DFT results

| compound | space group | case | measured | method | remark | result |
|---|---|---|---|---|---|---|
| Fe-Be compound FeBe₃ | I4/mmm, no. 139 | - | - | DFT-r2SCAN | - | density 4.05 g/cm³; energy above competing phases 24 meV/atom; cohesive energy 4.17 eV/atom; states at Fermi level 0.17 per eV per atom |
| Sb₂OS₂ | Pmmn, no. 59 | - | - | DFT-HSE06 | - | computed band gap 1.15 eV |
| Mn-Rh-Al-Sn compound Mn₂Rh₄AlSn | P4/mmm, no. 123 | - | - | DFT-r2SCAN | - | volume 14.4 Å³/atom |
| HfAg | P4/nmm | no spin | - | DFT-r2SCAN | - | density 12.06 g/cm³; cohesive energy 4.69 eV/atom; states at Fermi level 0.36 per eV per atom |
| calcium titanium nitride CaTiN₂ | Pmmn, no. 59 | - | - | r2SCAN+rVV10 | - | bulk modulus 134 GPa |
| calcium iron oxide Ca₃FeO₄ | R-3m, no. 166 | transition: Curie | - | r2SCAN+U fit to orders, mean field | - | mean-field Curie temperature by the fit to orders 89 K |
| copper gallium iodide CuGaI₄ | I-4, no. 82 | - | - | r2SCAN+D4 | - | density 4.92 g/cm³; energy above competing phases -26 meV/atom |
| Cs3AgTe | P63/mmc | - | - | r2SCAN+rVV10 | - | net magnetic moment 0.00 μB/atom |
| H2S | Pbcm | - | H2S (phase not stated): density 1.217 g/cm³ (78 K) | r2SCAN+D4 | - | density 1.31 g/cm³; energy above competing phases -67 meV/atom |
| BaCu | P63/mmc | - | - | r2SCAN+rVV10 | - | net magnetic moment 0.00 μB/atom |
| CaPbO3 | Pnma | - | - | DD-r2SCANH with spin-orbit coupling | - | excess of the least direct gap over the band gap by DD-r2SCANH 0.00 eV |
| titanium iridium silicide TiIrSi | Pnma, no. 62 | - | - | DFT-PBE | - | formation energy -1.00 eV/atom |
| iron niobium oxide Fe₅Nb₂O₁₂ | R3, no. 146 | - | - | r2SCAN+rVV10 | - | cohesive energy 5.88 eV/atom |
| YFeNiGeSi | Imm2, no. 44 | - | - | DFT-r2SCAN | - | formation energy -0.64 eV/atom |
| lead copper manganese oxide PbCuMn₂O₆ | Cmmm, no. 65 | - | - | r2SCAN+U | - | formation energy -1.47 eV/atom |
| Ho3FeAl3Si2 | P-62m | - | - | DFT-PBE | 4f moments left out | net magnetic moment 0.00 μB/atom |